| Compound | Space group | System | Theory | Remark | Result |
|---|---|---|---|---|---|
| tetragonal tribasic sodium phosphate | - | element: Na, temperature: 600, vacancies: 2 | PET-MAD corrected by r2SCAN, by classical dynamics | an upper limit | log₁₀ of the sodium self-diffusion coefficient (or its upper limit) from molecular dynamics with a DFT-corrected interatomic potential at 600 K with 2% of Na sites vacant -7.03 cm²/s; log₁₀ σ_Na (ionic, 600 K, 2% of Na sites vacant, value or upper limit) -1.91 log₁₀ of S/cm |
| Na10TaW2SbS16 | I-4 | element: Na, temperature: 600, vacancies: 2 | PET-MAD corrected by r2SCAN, by classical dynamics | - | log₁₀ of the sodium self-diffusion coefficient (or its upper limit) from molecular dynamics with a DFT-corrected interatomic potential at 600 K with 2% of Na sites vacant -4.69 cm²/s; log₁₀ σ_Na (ionic, 600 K, 2% of Na sites vacant, value or upper limit) 0.17 log₁₀ of S/cm; Arrhenius barrier E_act for Na diffusion at a vacancy fraction of 2% on Na sites, by MD with a DFT-corrected force field 0.18 eV |
| Na5WSbSe2S6 | I-4 | element: Na, temperature: 600, vacancies: 2 | PET-MAD corrected by r2SCAN, by classical dynamics | - | log₁₀ of the sodium self-diffusion coefficient (or its upper limit) from molecular dynamics with a DFT-corrected interatomic potential at 600 K with 2% of Na sites vacant -4.72 cm²/s; log₁₀ σ_Na (ionic, 600 K, 2% of Na sites vacant, value or upper limit) 0.27 log₁₀ of S/cm; Arrhenius barrier E_act for Na diffusion at a vacancy fraction of 2% on Na sites, by MD with a DFT-corrected force field 0.13 eV |
| sodium manganese aluminum oxide (NaMnAlO4) | Pmmn | element: Na, temperature: 600, vacancies: 2 | PET-OMat corrected by r2SCAN, by classical dynamics | - | log₁₀ of the sodium self-diffusion coefficient (or its upper limit) from molecular dynamics with a DFT-corrected interatomic potential at 600 K with 2% of Na sites vacant -5.49 cm²/s; log₁₀ σ_Na (ionic, 600 K, 2% of Na sites vacant, value or upper limit) -0.60 log₁₀ of S/cm; Arrhenius barrier E_act for Na diffusion at a vacancy fraction of 2% on Na sites, by MD with a DFT-corrected force field 0.32 eV |
| sodium cobalt manganese oxide (NaCoMnO4) | Pmmn | element: Na, temperature: 600, vacancies: 2 | PET-OMat corrected by r2SCAN, by classical dynamics | - | log₁₀ of the sodium self-diffusion coefficient (or its upper limit) from molecular dynamics with a DFT-corrected interatomic potential at 600 K with 2% of Na sites vacant -6.02 cm²/s; log₁₀ σ_Na (ionic, 600 K, 2% of Na sites vacant, value or upper limit) -1.10 log₁₀ of S/cm |